Calculated properties

Within DFT-r2SCAN, tetragonal Ca$_2$Cu$_3$ZnGa$_4$ in P$\bar{4}$m2 is found to have an optical dielectric constant (real part, 633 nm) of -14 and an Im(ε) at 633 nm of 17.

HfRh2Ag in P4/mmm was studied in DFT-r2SCAN, where its optical dielectric constant (real part, 633 nm) equals 24 and its Im(ε) at 633 nm equals 22.